Q: What does hybrid DFT (HSE06) give for NaGe<sub>3</sub>AsP<sub>2</sub> (Pmc2<sub>1</sub>)?
A: The theoretical min. direct gap is 1.90 eV and the theoretical energy gap including spin-orbit interaction is 1.69 eV.